Calculated properties

Formula; Space group; Theory; Result
ordered Sn0.5Ge0.5; P6_3mc, #186; LDA; density of electronic states g(E) within roughly 0.2 eV on either side of the Fermi level 0.043 states/eV per atom
9R copper; -; PBEsol; "density of electronic states g(E) within roughly 0.2 eV on either side of the Fermi level 0.305 states/eV per atom; average vF 10.14 10⁵ m/s"